Computed values

Q: What does LAK on r2SCAN geometries give for an In atom (bonded to 6 O; 3.90 Å from the defect) at interstitial H (charge -1; as H on metal; nearest metals Zn at 1.7 Å, Zn at 1.8 Å, Zn at 1.9 Å, In at 3.3 Å and In at 3.3 Å) in amorphous In-Ga-Zn oxide (In:Ga:Zn = 5:1:3) (remark: such values missed their lab check, which had only other elements; a learned potential made the glass; usually not the lowest form at this charge)?
A: The quadrupole coupling C_Q of ¹¹⁵In is 164 MHz.

Q: What does HSE06 give for an Al substitutional on Zn neighboring a Zn monovacancy in zinc oxide (lowest-energy structure taken separately for each charge) (remark: not checked against measurements)?
A: The change in formation energy at a hydrostatic volume change of -1.5% (charge -1, Fermi level at the valence band top) is -47 meV, the change in formation energy at a hydrostatic volume change of +1.5% (charge -1, Fermi level at the valence band top) is 30 meV, the change in formation energy at -2% biaxial strain in the (001) plane (charge -1, Fermi level at the valence band top) is -61 meV, the change in formation energy at +2% biaxial strain in the (001) plane (charge -1, Fermi level at the valence band top) is -24 meV, the change in formation energy at -1% strain under uniaxial stress along [100] in the most favourable orientation (charge -1, Fermi level at the valence band top) is -29 meV and the change in formation energy at +1% strain under uniaxial stress along [100] in the most favourable orientation (charge -1, Fermi level at the valence band top) is -27 meV.

Task: estimate the PBEsol on r2SCAN+rVV10 geometries result for perovskite SrHfO₃:Al,Nb (1 Al_Hf + 1 Nb_Hf per 8 f.u.) (lowest-energy configuration found, zero stress, space group P1̄, pseudocubic axes with a ≤ b ≤ c) (remark: not checked against measurements).
Answer: mean Born effective charge of Nb along a 7.21 e, mean Born effective charge of Nb along b 7.12 e, mean Born effective charge of Nb along c 6.24 e, mean Born effective charge of Al along a 3.57 e, mean Born effective charge of Al along b 3.57 e and mean Born effective charge of Al along c 4.11 e

Q: What does r2SCAN give for a substitutional O impurity in germanium (μ_tot(q = 0) = 0 μB, μ_tot(q = -1) = 1 μB) (remark: it has rearranged away from the named sites; depends on the cell's size; this method missed its lab check)?
A: The transition level above valence band (0/-1) is 0.15 eV and the transition level below conduction band (0/-1) is 0.30 eV.
Experiment gives Ge (Fd-3m) a defect level above the valence band of 0.3 eV (for O, acceptor (0/-), substitutional).